Computed values

ZrGeTe4 in Cmc21, I on the Te site, 4a (0, 0.22, 0.42), allowed μi giving the lowest defect ΔHf | r2SCAN+rVV10 with HSE06 band edges | E_f(q = +1, EF = E_VBM) 0.65 eV | E_f(q = 0, EF = E_VBM) 1.37 eV
RbTmO2 in R-3m, Ba on the Rb site, at the allowed chemical potentials that minimize its formation energy | r2SCAN with HSE06 band edges (remark: further charges may be stable) | E_f(q = +1, EF = E_VBM) -2.58 eV